According to RPBE ΔSCF on r2SCAN+rVV10 geometries, a surface Cu atom (bonded to 8 Cu, and to I of the adsorbate; 0.1 Å above the adsorbate-free surface's top heavy atom; one of 6 alike) beside reacted SiH2I2 (split into SiH2 (on Cu) and 2 × I (on Cu)) on adsorbate-free Cu (100) facet (coverage 0.99 per nm²) (remark: its lab check passed, but had no case like this; other products may be lower) has a binding energy of the Cu 2p3/2 photoemission line (zero at the Fermi level, calibrated using one measured line) of 932.58 eV and a Cu 2p3/2 chemical shift referenced to the substrate's own Cu 2p3/2 line of -0.23 eV.